Calculated properties

| Compound | Space group | Case | Theory | Remark | Fermi contact hyperfine parameter a of ¹¹⁵In [MHz] | Anisotropic ¹¹⁵In hyperfine interaction constant b (A∥ = a + 2b) [MHz] |
|---|---|---|---|---|---|---|
| bixbyite indium sesquioxide | Ia-3 | Mg replacing In, charge +1, spin 1, on the In site with 6 O at a mean 2.19 Å, about C1 symmetry, nucleus: In with 5 O at 2.09 to 2.20 Å, 3.7 Å from the atom with the most spin | PBEsol on HSE06 geometries | a lower, rearranged state exists; the isotropic part lacks core polarization | -53.1 | 0.72 |
| InGaZnO4 | P2/m | interstitial F next to interstitial H, Ga and Zn ordered in rows, charge +1, spin 1/2, about C1 symmetry, nucleus: In with 6 O at 2.15 to 2.26 Å, 3.16 Å from the atom with the most spin | HSE06 hybrid DFT | a lower, rearranged state exists; the isotropic part lacks core polarization | -11.9 | -0.20 |